Simulation summary

Task: estimate the DFT (PBEsol) result for the (001) surface of TiGeSi (C2/c) (8.7 Å film).
Answer: near-Fermi-level density of states (DOS, window half-width ≈ 0.2 eV) 0.783 states/eV per atom

Q: What does TPSS give for MgZn2Se3(010) (Imm2) (6.1 Å thick film)?
A: The electron affinity χ is 3.76 eV.